DFT results

Crystal; Case; Theory; Remark; Result
aluminium nitride; Fe_Al center, orientation-averaged, defect charge +1, spin moment 4 μ_B, concentration 1·10²⁰ cm⁻³, neglecting scattering by free electrons and holes; HSE06 (partly with r²SCAN force constants) + T-matrix and Boltzmann transport; "the same calculation in r2SCAN missed its lab check on dopants that give free carriers; the defect's scattering is probably a little low; leaves out scattering by the defect's spin or reorientation"; lattice thermal conductivity κ_L at 300 K including only the force-constant perturbation of the defect 206 W/(m·K)
reaction Ru(MeCp)2(g) + 10/3 HCHO(g) → Ru(s) + 6 C2H2(g) + 10/3 CO(g) + 13/3 H2(g); -; optB88-vdW//rev-vdW-DF2; this method missed its lab check, putting depositions too far uphill; "ΔE_el for the reaction 14.93 eV; reaction free energy at 200 °C with each gas at 1 bar 6.90 eV; reaction free energy at 300 °C with each gas at 1 bar 5.50 eV; reaction free energy at 400 °C with each gas at 1 bar 4.09 eV"